Task: estimate the r²SCAN result for orthorhombic SrNiGe in Pnma.
Answer: room-temperature resistivity 60.3 μΩ cm

Task: estimate the AMSET without the carriers' screening of phonons (r²SCAN's bands fitted to HSE06's, with spin-orbit coupling) result for 2H-AgGaO2 in P63/mmc.
Answer: POP share of the total hole scattering rate at 600 K (pure crystal) 79 %, p-type power factor anisotropy at 600 K (AMSET, best-axis peak over worst-axis value at the same doping) 1.1, maximum p-type power factor along the best axis at 600 K from AMSET 20.3 μW/(cm K²), AMSET electrical conductivity at 600 K for a hole concentration of 10¹⁹ cm⁻³ 5 S/cm and hole mobility at p = 10¹⁹ cm⁻³ and 600 K (AMSET) 3 cm²/Vs

Task: estimate the r²SCAN+rVV10 result for triclinic Cs2PSe5 in P-1.
Answer: V/N 34.6 A^3/atom

Q: What does r²SCAN give for Ti2AlC MAX phase?
A: The root mean square Fermi velocity is 5.18 10⁵ m/s, the a-axis plasma energy ħω_p is 4.57 eV, the ωp (E ∥ b) is 4.57 eV and the ħω_p,c is 2.23 eV.

Task: estimate the r²SCAN+rVV10 result for MgAlBO4 in Pnma.
Answer: κL along a at 300 K (BTE, r2SCAN) 12.83 W m⁻¹ K⁻¹, lattice thermal cond. κ_latt ∥ b (T = 300 K, r2SCAN, Boltzmann eq.) 23.91 W m⁻¹ K⁻¹, lattice contribution to the c-axis thermal conductivity at 300 K from Boltzmann transport theory at the r2SCAN level 25.02 W m⁻¹ K⁻¹, thermal-conductivity-weighted median phonon mean free path at 300 K from r2SCAN BTE calculations 49.4 nm, isotopically pure average lattice thermal conductivity at 300 K (r2SCAN, BTE) 21.05 W m⁻¹ K⁻¹ and relative weight of four-phonon processes in the scattering of heat-conducting phonons at 300 K (r2SCAN Boltzmann transport) 3.1 %

Task: estimate the r²SCAN result for Fe6ZnInN2 in R-3m.
Answer: V/N 11.6 A^3/atom

Task: estimate the r²SCAN+rVV10 result for the (100) facet of tetragonal In4SbTe3 in I4/mmm.
Answer: surface energy per unit area 0.40 J/m^2

Task: estimate the r²SCAN result for orthorhombic CaNb2O6 in Pbcn.
Answer: κL along a at 300 K (BTE, r2SCAN) 3.14 W m⁻¹ K⁻¹, lattice thermal cond. κ_latt ∥ b (T = 300 K, r2SCAN, Boltzmann eq.) 2.98 W m⁻¹ K⁻¹, lattice contribution to the c-axis thermal conductivity at 300 K from Boltzmann transport theory at the r2SCAN level 5.77 W m⁻¹ K⁻¹, thermal-conductivity-weighted median phonon mean free path at 300 K from r2SCAN BTE calculations 18.7 nm, isotopically pure average lattice thermal conductivity at 300 K (r2SCAN, BTE) 4.00 W m⁻¹ K⁻¹ and relative weight of four-phonon processes in the scattering of heat-conducting phonons at 300 K (r2SCAN Boltzmann transport) 7.0 %

Q: What does r²SCAN with independent particles and HSE06's gap, where absorption reaches 1 per μm give for triclinic LuMoO4 in P-1 (remark: by direct transitions alone, 0.09 eV above the indirect gap)?
A: The absorption onset (α = 1 μm⁻¹) is 2.05 eV.

Task: estimate the r²SCAN result for tetragonal Zr3AlC in P4/mbm.
Answer: shear modulus of elasticity 85 GPa and modulus of elasticity 212 GPa

Task: estimate the r²SCAN result for Fe6AlB2 in Immm.
Answer: V/N 10.3 A^3/atom

Q: What does r²SCANh give for tetragonal Cu2AlBSe4 in I-4?
A: The V/N is 19.2 A^3/atom.